We ran HSE06 on a cobalt interstitial defect (Co_i) in zinc-blende Si0.5Ge0.5 (an ordered alloy, charge +1, spin 1, about Td symmetry, nucleus: Co with 4 Si at 2.45 to 2.46 Å and 6 Ge at 2.80 to 2.81 Å, part of the defect and with the most spin) (remark: transition-metal guests' couplings missed their lab check; the orbital term is left out, and may be large) and found that its cobalt-59 hyperfine interaction tensor eigenvalue closest to zero is -123 MHz, its cobalt-59 hyperfine coupling tensor eigenvalue with the second-largest absolute value is -123 MHz, its ⁵⁹Co principal hyperfine coupling constant of largest magnitude is -123 MHz and its core-polarization contribution to the isotropic hyperfine coupling of ⁵⁹Co is -233 MHz.